HgZnTe2 [#1], neutral Te vacancy (site 5 of 6), 24-atom simulation cell, with respect to the elemental phases | r2SCAN+D3(BJ)-ATM | E_f 1.33 eV
Mg3Ir2RhSn3 [#189], neutral Rh self-interstitial, 27-atom simulation cell, with respect to the elemental phases | MS-PBEl (remark: doubtful: it includes the strain energy of another functional's geometry) | E_f 1.72 eV
La5Pb3Se [#193], neutral interstitial C atom, 36-atom simulation cell, with respect to the elemental phases | PET-OMAD-S (machine-learned potential) | E_f 0.93 eV
Ti3NbPt12 [#123], neutral antisite Pt on the Ti sublattice (site 1 of 2), 32-atom simulation cell, with respect to the elemental phases | MACE-MPA-0 (machine-learned potential) | E_f 2.92 eV
Nb14WPt [#65], neutral Nb vacancy (site 2 of 6), 32-atom simulation cell, with respect to the elemental phases | HSE06 (remark: doubtful: it includes the strain energy of another functional's geometry) | E_f 3.17 eV
Cu2GaAl3 [P-4m2], neutral Al vacancy (site 2 of 3), 48-atom cell, from the pure elements | r2SCAN (remark: doubtful) | E_f 2.31 eV
HfCoAl5 [#123], neutral antisite Hf on the Al sublattice (12-fold site), 28-atom simulation cell, with respect to the elemental phases | rSCAN (remark: doubtful: it includes the strain energy of another functional's geometry) | E_f 0.92 eV
SrMnP [#129], neutral antisite P on the Mn sublattice, 24-atom simulation cell, with respect to the elemental phases | SCAN+rVV10 (remark: doubtful: it includes the strain energy of another functional's geometry) | E_f 1.71 eV
SrIn6Ga2 [P4/mmm], neutral C interstitial, 36-atom cell, from the pure elements | SG4 (remark: doubtful: it includes the strain energy of another functional's geometry) | E_f 2.92 eV
Sr6Sn2O [#14], neutral Sr vacancy (site 3 of 3), 36-atom simulation cell, with respect to the elemental phases | HSE06 (remark: doubtful: it includes the strain energy of another functional's geometry) | E_f 0.74 eV
AuGa2Se4 [#111], neutral Ga vacancy, 28-atom simulation cell, with respect to the elemental phases | r2SCAN+SOC (remark: doubtful: it includes the strain energy of another functional's geometry) | E_f 2.58 eV
Ga2Al5As7 [R3m], neutral Al-on-Ga antisite (site 1 of 2), 42-atom cell, from the pure elements | PET-OMat-S (machine-learned potential) | E_f -0.29 eV